First-principles data

| crystal | symmetry | method | result |
|---|---|---|---|
| hexagonal Hf3Zr3FeSn2 | P-62m, No. 189 | DFT-r2SCAN | mean Bader atomic volume of hafnium 18.6 Å³; mean Bader atomic volume of zirconium 17.7 Å³; mean Bader atomic volume of iron 22.2 Å³; mean Bader atomic volume of tin 29.9 Å³ |
| triclinic C2H5CdN3O5S | P-1, No. 2 | r2SCAN+rVV10 | hull distance 146 meV atom⁻¹; atomisation energy per atom 4.30 eV atom⁻¹; ρ 2.62 g/cm3 |
| orthorhombic In4Se3S | Pmn21, No. 31 | r2SCAN+rVV10 shifted to the HSE06 gap | computed absorption edge offset above E_g 0.65 eV; direct absorption onset at α = 10 μm⁻¹ 2.24 eV; α_dir(589 nm) 2.1 per μm; ideal PCE at 0.5 μm absorber thickness (direct transitions only) 14.8 % |
| monoclinic C14H15ClO2 | P21, No. 4 | r2SCAN+rVV10 | m_e* 14.00 m₀ |